Computed values

InGa4Al2As7 in R3m, on the lattice of InGa4Al2P7; SCAN; calculated minimum direct band gap: 1.122 eV
ScTlS2O8 in P-3m1; DFT-HSE06; ΔE_f: -2.0 eV per atom
Fe5Ge in P-3m1; DFT-r2SCAN; near-Fermi-level density of states (DOS, window half-width ≈ 0.2 eV): 0.642 states/eV per atom; spin polarisation in the vicinity of the Fermi level: -40.34 %; maximum site-projected spin moment: 2.614 μ_B
CaCuAs in P-6m2; DFT-PBEsol; volume per atom: 20 A^3/atom